At the WC level, a (001)-oriented surface of BaSr2Pd (Cmcm) (10.4 Å thin film) shows a density of states N(E) averaged over approximately EF ± 0.2 eV of 0.874 states/eV per atom.

According to GGA-PBEsol, a neutral Cs vacancy in CsFe2S3 (C2/m) (24-atom cell) (remark: doubtful) has a total magnetic moment per cell of 0.004 μ_B and a highest spin magnetic moment among all atomic sites of 1.640 μ_B.

According to r²SCAN+rVV10, Ni7As2Te (I4/mmm) (remark: doubtful: it includes the strain energy of another functional's geometry) has a formation energy of -0.12 eV/atom.

At the r²SCAN+D3(BJ)-ATM level, a (100)-oriented surface of gallium tantalate (I4_1md) (9.8 Å thin film) shows an electron affinity χ of 5.32 eV.

According to HSE06 hybrid DFT, a neutral Ag-on-Pd antisite in Pd2AgSe4 (Fd-3m) (56-atom cell, from the pure elements) (remark: doubtful: it includes the strain energy of another functional's geometry) has an E_f of 1.19 eV.

According to GGA-PBEsol, a (001)-oriented surface of BeTl2GeTe4 (I-42m) (16.4 Å thin film) has an E_vac − E_VBM of 4.71 eV.

According to HSE06 hybrid DFT, the (100) surface of Mg2C3 (C2/m) (9.3 Å film) has a nearest-neighbor distance averaged over all atoms of 1.687 angstrom, a slab thickness between the outermost nuclei of 9.086 angstrom and a minimum distance between any two atoms of 1.313 angstrom.

At the MACE-MPA-0 (machine-learned potential) level, Y2Co3Rh (R-3m) (remark: not the ground state) shows a C44 of 37.98 GPa, a frequency of the highest optical mode at Γ in the computed cell of 232.2 cm⁻¹, a Poisson's ratio (Voigt–Reuss–Hill average) of 0.357, a longitudinal wave velocity of the polycrystalline aggregate of 4.496 km s⁻¹, a vt (polycrystal) of 2.119 km s⁻¹ and a Debye temperature from elastic constants of 280.6 K.